Simulation summary

Compound; Space group; Case; Functional; Volume [Å³ per atom]
Cu9In4; P-43m; at 10 GPa; HSE06; 13.8